DFT results

Formula & Space group & System & Functional & Remark & Isotropic HFCC of ²⁹Si [MHz] & ²⁹Si anisotropic hyperfine parameter b (with A∥ = a + 2b) [MHz] \\
\hline
diamond cubic Si & Fd-3m & N on Si's site next to S on Si's site, charge 0, spin 1/2, about C3v symmetry, nucleus: Si with 1 N at 1.83 Å and 3 Si at 2.36 to 2.42 Å, 4.58 Å from the atom with the most spin, mean of 3 alike & PBEsol on HSE06 geometries & the cell is far too small for this state; sensitive to the k-mesh; rough, as it's sensitive to the k-mesh; the isotropic part lacks core polarization & -4.56 & -1.21 \\